GGA-PBEsol predicts that the band of the scissor of CH2 bonded to two C (mixed with the antisymmetric deformation of CH3 bonded to C; one mode per cell) at the reacting site after the step O-H* + Si(nPr)Cl3 → O-Si(nPr)Cl2* + HCl on α-cristobalite SiO2(101) with 4.9 single silanols per nm² (1.6 nm² cell) (remark: not checked against measurements; the product may have lower forms; rough, from few k-points) has an absolute IR intensity A per cell (E ∥ surface, both directions summed) of 6.6 km/mol.
GGA-PBEsol gives the band of the antisymmetric deformation of CH3 bonded to N (8 modes per cell) at the reacting site after the step Si-H* + HfCp(NMe2)3 → Si-Hf(C5H5)(NMe2)2* + HNMe2 on dimerized Si(100) slab (2×1 reconstruction, one terminal H per dimer atom) (cell covering 1.2 square nanometres) (remark: not checked against measurements; the product may have lower forms; rough, from few k-points) an absolute IR intensity A per cell (E ∥ surface, both directions summed) of 63 km/mol.